## gaseous COI2, name: diiodooxocarbon
B2GP-PLYP-D3(BJ)//ωB97X-D3(BJ) results
remark: not checked against measurements
vertical electron affinity: 0.92 eV
adiabatic electron affinity: 2.39 eV
anion vertical detachment energy: 3.54 eV

## gaseous HfCl3I, name: trichloroiodohafnium
PBE0-D3(BJ)//ωB97X-D3(BJ) results
remark: not checked against measurements; probably a little low, as the bonds to iodine come out too short
vertical electron affinity: 0.83 eV
anion vertical detachment energy: 2.20 eV

## gaseous GeI, name: iodogermylidyne radical
ωB97M-V//ωB97X-D3(BJ) results
remark: not checked against measurements; probably a little low, as the bonds to iodine come out too short
vertical electron affinity: 1.26 eV
anion vertical detachment energy: 1.55 eV

## gaseous Co(NMe2)2, name: bis(dimethylamido)cobalt
PBE0-D3(BJ)//ωB97X-D3(BJ) results
remark: not checked against measurements; not a one-electron transition, so may not be a spectrum's first strong band
vertical electron affinity: 0.84 eV
anion vertical detachment energy: 0.98 eV

## gaseous CoBr(CO)3, name: bromotricarbonylcobalt
ωB97M-V//ωB97X-D3(BJ) results
remark: not checked against measurements; the double hybrid and the other functionals disagree; a ground state's spin is unsure
vertical electron affinity: 1.24 eV

## gaseous Ta(OEt), name: ethoxotantalum
PBE0-D3(BJ)//ωB97X-D3(BJ) results
remark: not checked against measurements; an electronic state is unsure
vertical electron affinity: 0.33 eV

## gaseous WI6, name: tungsten hexaiodide
r²SCAN-D4//ωB97X-D3(BJ) results
remark: not checked against measurements; the neutral has a lower form; probably a little low, as the bonds to iodine come out too short
vertical electron affinity: 3.70 eV

## gaseous FeI2(CO), name: carbonyldiiodoiron
B2GP-PLYP-D3(BJ)//ωB97X-D3(BJ) results
remark: not checked against measurements; probably a little low, as the bonds to iodine come out too short
vertical electron affinity: 2.34 eV

## gaseous Ni(CO)2(PH3), name: dicarbonyl(phosphine)nickel
CCSD(T)//ωB97X-D3(BJ) results
remark: not checked against measurements
vertical electron affinity: 0.34 eV
adiabatic electron affinity: 0.57 eV
anion vertical detachment energy: 0.63 eV

## gaseous Co(OMe)2, name: dimethoxocobalt
CCSD(T)//ωB97X-D3(BJ) results
remark: not checked against measurements; spin-contaminated
vertical electron affinity: 0.92 eV
adiabatic electron affinity: 1.18 eV
anion vertical detachment energy: 1.67 eV

## gaseous ZnI2, name: zinc diiodide
PBE0-D3(BJ)//ωB97X-D3(BJ) results
remark: not checked against measurements; probably a little low, as the bonds to iodine come out too short
vertical electron affinity: 0.49 eV
anion vertical detachment energy: 2.33 eV

## gaseous FeI2(CO)4, name: tetracarbonyldiiodoiron
PBE0-D3(BJ)//ωB97X-D3(BJ) results
remark: not checked against measurements; probably a little low, as the bonds to iodine come out too short
vertical electron affinity: 1.91 eV
anion vertical detachment energy: 3.46 eV